First-principles data

* H interstitial defect near the HfO2–GaN(0001) interface, 2.4 Å into the GaN from interface 2, the N face, (000-1), of GaN against HfO2, bonded to 1 N at charge +1, bonded to 3 Ga at charge -1, Fermi level at the VBM of GaN, against H2 molecules: HISS (remark: one site in one model; its depth differs with its charge; not checked against measurements) formation energy (charge +1) -3.13 eV